Computed values

| Compound | Symmetry | Case | Theory | Remark | Result |
|---|---|---|---|---|---|
| SiO2/strained-Si0.75Ge0.25(001) (in-plane lattice constant of Si) | - | O atom (bonded to 2 Si at 1.64 to 1.66 Å with an angle of 161°; 2.6 Å from the defect's centre; 2.9 Å into the amorphous SiO2 from the interface) at an O vacancy (charge 0; 2.2 Å into the amorphous SiO2 from the interface) in a stack | PBEsol ΔSCF on HSE06 geometries | atoms' shifts narrowly missed their lab check; one small model of the interface; the alloy is an ordered stand-in | O 1s CLS vs. mean BE inside defect-free a-SiO2 -0.24 eV; initial-state O 1s CLS vs. the mean line of the defect-free a-SiO2 interior 0.22 eV; final-state contribution to the O 1s core-level shift relative to the mean line inside defect-free amorphous SiO2 -0.46 eV |
| free-standing Hf0.5Zr0.5O2 slab (parent phase: polar orthorhombic Pca21, orientation: (001), cation layers: 6) | - | P along c, Hf/Zr alternating planes, 1×2, +P face capped with 2 OH⁻ and −P face with 2 H⁺, 1×Be_Hf and 1×V_O per 53 Å² cell, dopants in the topmost cation layer at the OH⁻-capped +P face | PBEsol on r²SCAN+rVV10 geometries | not checked against measurements; includes a lasting rearrangement of the host | ΔE_sol per Be, B4 BeO → m-HfO2 0.768 eV per Be |
| low-cristobalite SiO2(101) with 4.9 single silanol groups per square nanometre | - | reaction O-Sb(NMe2)2* + H → O-Sb(NMe2)(NMeCH2)* + H2 (hydrogen abstraction by a radical; following O-H* + Sb(NMe2)3 → O-Sb(NMe2)2* + HNMe2; the grafted Sb is bonded to one O of the surface), periodic surface cell, 1.63 nm² | RPBE//r²SCAN+rVV10 | not checked against measurements | activation energy from the adsorbed state -0.03 eV; ETS − E(separated reactants) 0.03 eV; reverse activation barrier, largest minimum-to-saddle rise 0.77 eV; overall activation energy, largest rise from any state to a later one, with desorption included 0.06 eV |
| bare (0001) β-Si3N4 | - | N atom (bonded to 2 C and Zr) of intact adsorbed Zr(NEtMe)4, θ = 0.67 nm⁻² | HSE06 ΔSCF on r²SCAN+rVV10 geometries | not checked against measurements; the surface is metastable, as it has a lower form; partly dissociated, with a bond stretched by over 18% | ΔBE(N 1s) vs. N bonded to 2 C and Zr in Zr(NEtMe)4(g) 0.67 eV |
| unpassivated InAs(110) surface | - | etch step (*As)(*AsH)(*F)InF2 → the surface without it + InF3(g) (InF3 leaving; once the site has reacted with 3 HF), 1.57 nm^2 surface supercell | ωB97M-V//r²SCAN+rVV10 | not checked against measurements | reaction energy to the separated products 2.45 eV; ΔE_des of the gaseous product 2.25 eV |
| •N=Si2 center near the Si3N4 interface with polar Al0.25Ga0.75N surfaces | - | 2.7 Å into the amorphous Si3N4 from interface 1, the metal face, (0001), of Al0.25Ga0.75N against Si3N4, total charge +1, reaction: among the atoms of N-H + H on an anion, a step that breaks Al-H, N-H and N-H and forms H-H and N-H | DFT-HSE06 | one path at one site in one model; a more direct path may be much lower; not checked against measurements | saddle-point energy referenced to the lone neutral dangling bond, a free H2 molecule and a hole at the Al0.25Ga0.75N VBM -1.91 eV |
| Fe | Im-3m, cubic | stretched along [110], otherwise unconstrained | RPBE | functionals differ widely for this metal | true tensile stress at 1% strain 1.94 GPa; true tensile stress at 2.5% strain 4.50 GPa; true tensile stress at 5% strain 8.79 GPa; true tensile stress at 7.5% strain 12.5 GPa; true tensile stress at 10% strain 15.5 GPa; true tensile stress at 12.5% strain 18.1 GPa |
| one V atom on free-standing monolayer 1H-WS2 with O in place of one S of the upper face | - | where it lands from above, in a periodic sheet of 81 atoms | HSE06+rVV10 on r²SCAN+rVV10 geometries | - | highest occupied eigenvalue aligned to the electrostatic vacuum potential on the atom's side -5.07 eV; lowest unoccupied eigenvalue aligned to the electrostatic vacuum potential on the atom's side -3.62 eV |
| hydroxylated monoclinic ZrO2(-111), with 4.5 bridging OH per nm² | - | O atom (bonded to C and Hf, and to Zr of the surface) of intact adsorbed Hf(MeCp)2Me(OMe), coverage 0.75 per nm² | r²SCAN on r²SCAN+rVV10 geometries | - | net Bader charge of the oxygen atom in the ground state -1.24 e; final-state partial charge on O from Bader analysis, including the charge of the core hole -0.74 e; adsorbate's uptake of Bader electrons in response to core ionisation (overstates the charge transfer) 0.17 |
| N2O* dissociation to N2* + O* on C6H6/Mo(110) with 1.7 C6H6 species/nm² | - | cell cross-section 1.75 nm^2 | RPBE//rev-vdW-DF2 | an adsorbed state may be short-lived; it may split as it lands | activation barrier relative to the adsorbed reactant 0.03 eV |
| Co | Fm-3m | Ti-C pair (Ti on Co's site and interstitial C), 108-site supercell, 3.92 Å apart, sharing 1 host neighbour, C beside 6 Co | RPBE on rescaled r²SCAN geometries | not checked against measurements | pair binding energy (positive when binding is favorable) -0.020 eV |
| initially clean Ge(100)-p(2×2) (asymmetric dimers) with 1.6 HBr/nm² added | - | recoil ejection of Br from the surface, Br knocked outward at 0° to the surface normal, no atom higher, 1 Br-Ge bond to the substrate, 1.28 nm² supercell at 0 K | PBEsol on r²SCAN geometries | the same calculation in r2SCAN missed its lab check on differences between elements' cohesive energies | unrelaxed binding energy of Br (cost of removal as a neutral atom, all atoms fixed) 3.46 eV |
| wurtzite GaN | P63mc | S on N's site next to a vacancy of N, charge +1, C1 symmetry | PBEsol at r²SCAN's lattice | - | average S–Ga bond length over 4 bonds to the defect S 2.281 angstrom |
| gas-phase ligand exchange Ti(N(CH3)2)3Cp + Si2H6 → TiH(N(CH3)2)2Cp + CH3N(CH3)SiH2SiH3 | - | - | PW6B95-D3(BJ)//ωB97X-D3(BJ) | not checked against measurements | ΔrH(298 K) 34.7 kJ mol⁻¹ |
| Cu | Fm-3m, cubic | [001] step on the (110) surface, single-layer height, without reconstruction | r²SCAN+rVV10 on rescaled PBEsol geometries | this method missed its lab check; not converged with the slab's thickness or the k-mesh; sensitive to numerical error, as the lowest step costs so little | step line energy normalised by that of a step running along [1-10] 6.47 |
| O vacancy with added H near the Al2O3/As-terminated GaAs(001) interface | - | 1.8 Å inside the amorphous Al2O3 layer from interface 1, the top As-terminated (001) GaAs face | DFT-HSE06 | one site in one model; not checked against measurements | binding energy with respect to atomic H (positive = exothermic binding), q = -1 → -1 3.27 eV; Eb vs. free H atom (EF = EV of GaAs, positive when bound) 2.41 eV; H removal energy referenced to the free atom at EF = (Ec + Ev)/2 of GaAs (positive if bound) 2.39 eV; energy released on binding a free H atom with the Fermi level at the bottom of the GaAs conduction band 3.01 eV |
| bare Pd(111) | - | ordered monolayer of the thiol C10H5F17S (R-SH → RS* + ½ H2, R = 1H,1H,2H,2H-perfluorodecyl) | BEEF-vdW on rev-vdW-DF2 geometries | not checked against measurements; r2SCAN+rVV10's magnetism here may be an artefact; a small difference, which magnifies errors | ΔE per added molecule (2.54 → 3.05 molecules/nm², ΔE < 0 favorable) -0.7 eV; ΔE per added molecule (3.05 → 3.81 molecules/nm², ΔE < 0 favorable) -2.6 eV |
| pristine Ir(111) | - | C atom (in a molecule with no bond to the surface; bonded to 3 H and Si; one of 6 alike) of intact adsorbed SiMe3(NHSiMe3), θ = 0.98 nm⁻² | RPBE ΔSCF on r²SCAN+rVV10 geometries | its lab check passed, but had no case like this; at best metastable, as a reacted form is lower; the hole is probably overscreened in this small cell | C 1s core-level binding energy relative to EF (calibrated against one experimental peak) 283.96 eV |
| cubic TiSrO3 | Pm-3m, cubic | Ca_{Ti} center | DFT-HSE06 | - | distance between Ca and its nearest neighbor O in the 0 charge state 2.14 angstrom; calcium displacement from the lattice site in the 0 charge state 0.19 angstrom; distance between Ca and its nearest neighbor O in the -2 charge state 2.16 angstrom; calcium displacement from the lattice site in the -2 charge state 0.00 angstrom |
| rutile TiO2 with 2 La for Ti and 2 interstitial Li in 8 formula units | - | lowest arrangement found, stress-free, space group P1, the ideal rutile cell's axes a ≤ b | r²SCAN+rVV10 | this method missed its lab check; the rutile cell is partly reconstructed; another form of the cell is lower in this method; undoped rutile TiO2 comes out much too soft | ω_soft (E ∥ a) 89 cm⁻¹; frequency of the soft mode polarized along b 96 cm⁻¹; c-axis soft-mode frequency 299 cm⁻¹; fraction of the a-axis ionic permittivity due to the soft mode 0.09; b-axis soft-mode contribution normalized to the b-axis ionic dielectric constant 0.10; soft-mode fraction of the ionic dielectric constant along c 0.10 |
| aqueous species Cu(NH3)2(H2O)4³⁺ | - | six-coordinate octahedral, total spin 1 | B3LYP-D4/C-PCM with no outer waters | - | d(Cu–NH3) 2.027 angstrom; shortest Cu–OH2 bond length 2.012 angstrom; longest Cu–O(H2O) bond 2.058 angstrom |
| amorphous In-Ga oxide (In:Ga = 1:2) | - | O atom (neighbours Ga at 1.83 Å (which has 4 O), Ga at 1.87 Å (5 O), In at 2.16 Å (6 O)), defect-free, quenched sample 5, 1 eV broadening, energy scale calibrated to ZnO's measured peak | r²SCAN with a full core hole | not checked against measurements; a learned potential made the glass | O K-edge XANES peak height (absolute cross section, peak 1 of 3) 1.24 Mb; oxygen K-edge photoabsorption cross section at peak 2 of 3 0.94 Mb; O K-edge XAS peak height (absolute cross section, 3rd of 3 peaks) 0.67 Mb |
| ferroelectric Pca2_1 Hf0.5Zr0.5O2(111) film sandwiched between Ru(0001) electrodes under short-circuit conditions | - | 6 cation planes thick, ordered alloy, hcp Ru strained to fit the film, abrupt single-domain model, polarization counted from cubic fluorite, with Sr in place of all the outermost cations and 1 O removed for each outermost cation at its top interface, polarized toward the top interface, at the interface that the polarization points away from | r²SCAN+rVV10 | not checked against measurements | d(outermost film cations–first electrode plane) 2.90 angstrom; Δz_buckling (first electrode layer) 0.15 angstrom; Bader charge per unit area of the electrode half nearer the interface 1.39 e/nm²; avg. Bader charge, outermost film O -1.24 e; furthest extent of the film's oxygen beyond its last cation layer towards the electrode 0.98 angstrom |
| clean m-ZrO2(-111) | - | reaction Zr(OiPr)* + iPrOH(g) → Zr(OiPr)2* + H* (on O) at a top Zr atom (originally bonded to 6 O), 1.33 nm^2 surface supercell | r²SCAN+rVV10 | not checked against measurements | ΔE_uptake of the ligand -1.67 eV |